Ni<sub>5</sub>Ge (Cmme, No. 67), (110) surface, 8.1 Å thick film
functional: DFT-PBEsol
electronic density of states near the Fermi level (within about 0.2 eV): 1.460 states/eV per atom
spin polarization ratio near the Fermi energy: -42.54 %
highest spin magnetic moment among all atomic sites: 0.374 μ_B

Rh<sub>4</sub>YMgSb<sub>2</sub> (R-3m, No. 166), (11-20) surface, 8.9 Å thick film
functional: MACE-MPA-0 (machine-learned potential)
surface energy per unit area: 1.07 J m-2

ordered Si<sub>0.5</sub>Ge<sub>0.5</sub>S<sub>2</sub> (P2<sub>1</sub>, No. 4)
functional: HSE06+D3(BJ)
hole conductivity effective mass (directional harmonic mean): 1.499 mₑ

UCoP2 (P4/nmm)
functional: PBEsol+SOC
magnetic moment per atom: 0.30 μB/atom

Al<sub>2</sub>CuSe<sub>4</sub> (I-42m, No. 121), (101) surface, 9.5 Å thick film
functional: optB86b-vdW
electronic density of states near the Fermi level (within about 0.2 eV): 0.782 states/eV per atom

CuCd<sub>2</sub>MgO<sub>4</sub> (Cmmm, No. 65)
functional: hybrid DFT (HSE06)
remark: doubtful: it includes the strain energy of another functional's geometry
formation enthalpy: -1.28 eV/atom

SnCdCu<sub>2</sub>S<sub>2</sub>Se<sub>2</sub> (Fmm2, No. 42), P dopant on a Se site, on 1 of 8 sublattice sites
functional: r²SCAN+SOC
remark: doubtful: it includes the strain energy of another functional's geometry
substitution energy: 1.00 eV

La2Rh4NiAs3 (C222), Au substituting for Rh (site 2 of 3), 1 in 12
functional: DFT (r2SCAN)
cell length a: 6.104 angstrom
b-axis lattice constant: 6.002 angstrom
lattice parameter c: 10.02 angstrom
⟨d<sub>NN</sub>⟩ (dopant site, 4-fold coordination): 2.630 angstrom
relative change in volume per atom: 1.418 %

Cu<sub>3</sub>Co<sub>3</sub>S<sub>8</sub> (R-3m, No. 166), Ni dopant on a Cu site (6-fold site), on 1 of 6 sublattice sites
functional: DFT-PBEsol
cell length a: 6.596 angstrom
lattice parameter c: 16.43 angstrom
⟨d<sub>NN</sub>⟩ (dopant site, 6-fold coordination): 2.250 angstrom
relative change in volume per atom: -0.873 %

PtRuW<sub>2</sub> (I4/mmm, No. 139), (100) surface, 5.8 Å thick film
functional: DFT (LDA)
E<sub>vac</sub> − E<sub>F</sub>: 4.72 eV

InAu<sub>6</sub>Mg (P-6m2, No. 187), neutral In self-interstitial, 24-atom host supercell, chemical potentials taken from the elemental phases
functional: DFT-PBEsol
remark: doubtful
energy of formation: 2.27 eV

orthorhombic perovskite ZrCaO<sub>3</sub>, Si dopant on an O site (3-fold site), on 1 of 24 sublattice sites
functional: DFT (r2SCAN)
substitution energy: 11.16 eV

K3AuSn4 (Pmmn), neutral Sn vacancy (site 2 of 2), 32-atom cell, from the pure elements
functional: hybrid DFT (HSE06)
remark: doubtful: it includes the strain energy of another functional's geometry
energy of formation: 1.60 eV

SrGeN<sub>2</sub> (P2<sub>1</sub>/c, No. 14)
functional: DFT (LDA)
electron band mass: 0.30 mₑ

ordered Hf<sub>0.5</sub>Ti<sub>1.5</sub>Ga (Pmc2<sub>1</sub>, No. 26), neutral antisite Ti on the Ga sublattice (next to 1 Hf and 8 Ti), 24-atom host supercell, chemical potentials taken from the elemental phases
functional: PET-OMAD-S (machine-learned potential)
energy of formation: 1.75 eV

CrIn<sub>2</sub>O<sub>6</sub> (I-42m, No. 121)
functional: GW (G0W0 from r²SCAN)
strong-absorption edge at α = 10 × 10⁴ cm⁻¹: 4.144 eV
reflectivity at 589 nm: 14.66 %
n at 589 nm: 2.241
optical constant k at λ = 589 nm: 0.000
n at 193 nm: 2.232
optical constant k at λ = 193 nm: 1.333

Al<sub>6</sub>Ta (I4/mmm, No. 139), (001) surface, 14.3 Å thick film
functional: DFT (r2SCAN)
electronic density of states near the Fermi level (within about 0.2 eV): 0.563 states/eV per atom

NaBeP (P-6m2), (11-20) surface, 20.1 Å film
functional: DFT-PBEsol
surface energy per unit area: 1.02 J m-2

SnNa<sub>2</sub>Br<sub>4</sub> (Cmmm, No. 65), neutral vacant Br site (4-fold site), 28-atom host supercell, chemical potentials taken from the elemental phases
functional: r²SCAN+rVV10
energy of formation: 3.13 eV

CoIr (P-6m2, No. 187), (11-20) surface, 6.6 Å thick film
functional: HISS
electronic density of states near the Fermi level (within about 0.2 eV): 0.258 states/eV per atom
spin polarization ratio near the Fermi energy: 19.29 %
highest spin magnetic moment among all atomic sites: 2.373 μ_B

Co<sub>3</sub>Re<sub>2</sub>CuSi<sub>3</sub> (Amm2, No. 38)
functional: DFT-PBEsol
remark: doubtful: the cell and its end members may not have kept one structure
mixing energy relative to ReCoSi and CuCoSi in the P-62m structure: 80.74 meV atom⁻¹

Ni<sub>5</sub>Mn (P-62m, No. 189), (10-10) surface, 14.8 Å thick film
functional: DFT-PBEsol
electronic density of states near the Fermi level (within about 0.2 eV): 1.552 states/eV per atom
spin polarization ratio near the Fermi energy: -40.88 %
highest spin magnetic moment among all atomic sites: 3.076 μ_B

Ni<sub>2</sub>CoRu (R-3m, No. 166), (10-10) surface, 5.9 Å thick film
functional: optPBE-vdW
remark: doubtful: it includes the strain energy of another functional's geometry
surface energy per unit area: 2.41 J m-2

YP5 (P21/m), Sr substituting for Y, 1 in 6
functional: MACE-MPA-0 (machine-learned potential)
substitution energy: 0.81 eV

RhSn2 (I4/mcm), Cr substituting for Rh, 1 in 8
functional: AM05
remark: doubtful
net spin magnetisation per cell: 2.481 μ_B

Au<sub>2</sub>Ag<sub>2</sub>As<sub>3</sub>PO<sub>8</sub> (Pm, No. 6)
functional: r²SCAN+D3(BJ)
electron band mass: 0.68 mₑ

ScPdZn4 (F-43m), neutral Pd-on-Sc antisite, 24-atom cell
functional: HSE12s
remark: doubtful
electronic density of states near the Fermi level (within about 0.4 eV): 0.305 states/eV per atom

ordered In<sub>1.5</sub>Ga<sub>4.5</sub>Al<sub>6</sub>GeAs<sub>11</sub> (Cm, No. 8), large pair separation
functional: hybrid DFT (HSE06)
remark: doubtful: it includes the strain energy of another functional's geometry
defect pairing energy (negative when pairing is favourable): -0.549 eV

scrutinyite-type SnO<sub>2</sub>, Ag dopant on a Sn site, on 1 of 8 sublattice sites
functional: BLYP
remark: doubtful: it includes the strain energy of another functional's geometry
substitution energy: 5.95 eV

Al4Te3S (Pm-3m)
functional: DFT (r2SCAN)
remark: doubtful: the cell and its end members may not have kept one structure
mixing energy relative to AlTe and AlS in the Fm-3m structure: 63.40 meV atom⁻¹

Sn<sub>3</sub>CaBa<sub>4</sub>O<sub>12</sub> (Im-3m, No. 229), neutral antisite Ca on the Sn sublattice, 40-atom host supercell, chemical potentials taken from the elemental phases
functional: OFR2
remark: doubtful: it includes the strain energy of another functional's geometry
energy of formation: 2.35 eV

VZr<sub>2</sub>S<sub>4</sub>Te<sub>2</sub> (Cm, No. 8), neutral Li at an interstitial site, 27-atom host supercell, chemical potentials taken from the elemental phases
functional: DFT (r2SCAN)
remark: doubtful: it includes the strain energy of another functional's geometry
energy of formation: -2.45 eV